compound  symmetry  functional  bulk modulus [GPa]
tetragonal Mn3Si4  I4/mmm  DFT-r2SCAN  232
hexagonal Mg2Sn3O8  P63mc  DFT-r2SCAN  132
monoclinic LaYCo2Ge2C  Cm  DFT-r2SCAN  99
leiteite (zinc metaarsenite)  -  r²SCAN+rVV10  40
tetragonal Ti8FeRh3  P4/mmm  DFT-r2SCAN  141
trigonal V4Ir2CN  P-3m1  DFT-r2SCAN  299
orthorhombic Sr2LaSi4  Immm  DFT-r2SCAN  58
trigonal Ca2Pd4InSn  P-3m1  DFT-r2SCAN  69
rhombohedral CaBi2HfO6  R3  DFT-r2SCAN  70
rhombohedral BCAO  R-3  r²SCAN+U  67
LaZrAs  P4/nmm  r²SCAN+rVV10  80
cubic FeNi7  Fm-3m  DFT-r2SCAN  215
rhombohedral BaHf4Te8  R-3m  r²SCAN+rVV10  29
cubic ScHfMo4  F-43m  DFT-r2SCAN  186
tetragonal Zr2MnIr2CuAl2  P-4m2  DFT-r2SCAN  166
triclinic C18H20Cl6N2O2Pt  P-1  r²SCAN+rVV10  14